Computed values

Formula, Space group, Functional, a [angstrom], Lattice parameter c [angstrom], Calculated density [g cm⁻³], Average nearest-neighbour interatomic distance [angstrom]
V₄SnC₂Se, "P-6m2, no. 187", DFT-r2SCAN, 3.149, 11.97, 6.874, 2.223